DFT results

We ran DFT-PBEsol on the (100) surface of TaVP2 (Imm2) (8.0 Å film) and found that its surface formation energy is 3.0 J m-2.
When the point defect Cd_Sc (12-fold site) in ScBAs2 (Cm) (substituted fraction x = 1/9) is calculated with DFT-PBE, the density of states within about 0.4 eV of the Fermi energy is 0.285 states/eV per atom.
We ran DFT (LDA) on the (010) surface of Nb2WMo (Cmmm) (9.1 Å film) and found that its density of states within about 0.2 eV of the Fermi energy is 0.923 states/eV per atom.
We ran r²SCAN+D3(BJ) on a sheet of NbW2S6 (Cm) (2 layers) and found that its energy of cleavage is 0.5 J m-2.
We ran DFT (r2SCAN) on a (11-20)-oriented surface of NiRu (R-3m) (6.5 Å thick layer) and found that its work function φ is 4.6 eV.
When TaNbMo2Al12 (Pmmm) is calculated with DFT (r2SCAN), the density of states within about 0.4 eV of the Fermi energy is 0.373 states/eV per atom.
When Cu substituting for Mg in MgAl2TiO6 (P-3m1) (1 in 4) is calculated with MACE-MPA-0 (machine-learned potential), the energy of substitution is 4.8 eV.
We ran HSE06@PBE on a (010)-oriented surface of GaInPAs (Cm) (6.2 Å thick layer) and found that its calculated band-gap energy is 1.1 eV.
We ran revPBE on the point defect V_Ga^0 in AlGaMgO4 (Imma) (28-site supercell, all Δμ = 0 relative to the elemental phases) (remark: doubtful: it includes the strain energy of another functional's geometry) and found that its formation enthalpy is 8.7 eV.
We ran MACE-MPA-0 (machine-learned potential) on the point defect S_Br in Sn2RbAsBr2 (P-6m2) (substituted fraction x = 1/8) and found that its energy of substitution is 0.8 eV.
When the point defect V_Cr^0 in AlCrLa2O6 (R-3) (40-site supercell, all Δμ = 0 relative to the elemental phases) is calculated with WC (remark: doubtful: it includes the strain energy of another functional's geometry), the formation enthalpy is 5.7 eV.
When the point defect P_O in CaSrO2 (R-3m) (substituted fraction x = 1/14) is calculated with SevenNet-l3i5 (machine-learned potential), the energy of substitution is 5.8 eV.
We ran DFT (LDA) on a (10-10)-oriented surface of Zn2MgCd3O6 (P31m) (10.1 Å thick layer) and found that its calculated band-gap energy is 1.0 eV.
When VGaC2 (P3m1) is calculated with DFT-PBEsol, the K0 is 136 GPa.
We ran DFT-PBE on a (11-20)-oriented surface of HgCdSSe (R3m) (4.3 Å thick layer) and found that its CBM depth below vacuum is 4.2 eV.
We ran DFT-PBE on MgSr (Pm-3m) and found that its unit-cell parameter a is 4.184 Å, its D_calc is 2.537 g/cc, its average nearest-neighbour interatomic distance is 3.624 Å and its min. internuclear distance is 3.624 Å.
We ran DFT-PBEsol on a (010)-oriented surface of NiPtGe2 (P2_1/m) (7.2 Å thick layer) and found that its surface formation energy is 1.5 J m-2.
When AlGa2As3 (Pm) is calculated with DFT (r2SCAN), the electron effective mass is 0.08 m_0.
When a (001)-oriented surface of Cu3Ni2 (Immm) (6.2 Å thick layer) is calculated with DFT-PBEsol, the average nearest-neighbour interatomic distance is 2.443 Å, the separation of the film's two opposite outermost atomic planes is 4.865 Å and the min. internuclear distance is 2.432 Å.
We ran hybrid DFT (HSE06) on a (100) thin film of Al5P3As2 (~8 Å thick ({110} of the parent cubic lattice), outermost As replaced by Sb) and found that its calculated lowest direct band-gap energy E_dir is 1.909 eV.
We ran DFT-PBE on InGa2P3 (Imm2) (remark: doubtful: it includes the strain energy of another functional's geometry) and found that its formation energy from the elements is -0.3 eV per atom.
We ran PET-OMat-S (machine-learned potential) on Zn4Be2TeS2Se3 (Cm) and found that its formation energy from the elements is -0.7 eV per atom.
We ran DFT (LDA) on the point defect As_Ge in HfGe (P-3m1) (As doping level: 25%) and found that its density of states within about 0.4 eV of the Fermi energy is 0.728 states/eV per atom.
We ran DFT (r2SCAN) on the point defect Al_Sn in SnGeN2 (Ima2) (substituted fraction x = 1/8) and found that its net spin magnetic moment per cell is 0.999 Bohr magnetons and its max. atomic spin moment ms is 0.218 Bohr magnetons.